Simulation summary

Within DFT (PBEsol), an ultrathin sheet of Mo4Se7S (+1% biaxial strain in its plane) is found to have an average nearest-neighbor distance of 2.479 angstrom, a thickness between the outermost atoms of 3.352 angstrom, a shortest Mo nearest-neighbour distance of 2.397 angstrom and a longest Mo bond length in the first coordination shell of 2.527 angstrom.
Hf3ZrS8 (P-3m1) (on the lattice of Hf3TiS8) was studied in rVV10, where its average nearest-neighbor distance equals 2.560 angstrom and its average Zr-site bond length (6 nearest neighbors) equals 2.569 angstrom.
CoCu2Ni (Cm) (on the lattice of CoPt2Ni) was studied in DFT (PBEsol), where its average nearest-neighbor distance equals 2.544 angstrom and its average Cu-site bond length (12 nearest neighbors) equals 2.647 angstrom.
Within DFT (PBEsol), CaMnSSe (Cm) (+1.6% uniaxial strain along [100], other dimensions held) is found to have an average nearest-neighbor distance of 2.668 angstrom, a shortest Se nearest-neighbour distance of 2.680 angstrom and a longest Se bond length in the first coordination shell of 2.919 angstrom.
Within rev-vdW-DF2, RhTe2 (rhodium ditelluride) (P-3m1) (on the lattice of CoTe2) is found to have an average nearest-neighbor distance of 2.621 angstrom and an average Rh-site bond length (6 nearest neighbors) of 2.621 angstrom.
anatase-type tin dioxide (-3% uniaxial strain along [110], other dimensions held) was studied in DFT (PBEsol), where its average nearest-neighbor distance equals 2.036 angstrom, its shortest Sn nearest-neighbour distance equals 2.036 angstrom and its longest Sn bond length in the first coordination shell equals 2.082 angstrom.
Within DFT (PBEsol), FeNiB2 (Amm2) (+1% biaxial strain in the (001) plane, other dimensions held) is found to have an average nearest-neighbor distance of 1.958 angstrom, a shortest Fe nearest-neighbour distance of 2.093 angstrom and a longest Fe bond length in the first coordination shell of 2.148 angstrom.
Within DFT (PBEsol), TaWN2 (Pmm2) (on the lattice of VWN2) is found to have an average nearest-neighbor distance of 2.115 angstrom and an average Ta-site bond length (6 nearest neighbors) of 2.123 angstrom.
MgNi2P (Pnma) (+1% uniaxial strain along [001], other dimensions held) was studied in DFT (PBEsol), where its average nearest-neighbor distance equals 2.325 angstrom, its shortest Ni nearest-neighbour distance equals 2.231 angstrom and its longest Ni bond length in the first coordination shell equals 2.842 angstrom.
Within DFT (PBEsol), In4N3F3 (C2) (on the lattice of Sc4N3F3) is found to have an average nearest-neighbor distance of 2.084 angstrom and a first-shell ⟨d⟩ at the In site of 2.152 angstrom.
Within DFT (PBE), Hg4SSeTe2 (P4/mmm) (on the lattice of Cd4SSeTe2) is found to have an average nearest-neighbor distance of 2.897 angstrom and an average Hg-site bond length (6 nearest neighbors) of 2.950 angstrom.
Within rev-vdW-DF2, ScB2N3 (Fmm2) (on the lattice of AlB2N3) is found to have an average nearest-neighbor distance of 1.477 angstrom and an average Sc-site bond length (3 nearest neighbors) of 1.867 angstrom.